Computed values

When Ca7MnIr2O12 (space group R32) is calculated with PBE+U, the enthalpy of formation is -2.6 eV/atom.

We ran vdW-DF-cx on AgCu2Ti2 (space group R3m) (remark: doubtful: it includes the strain energy of another functional's geometry) and found that its enthalpy of formation is 0.1 eV/atom.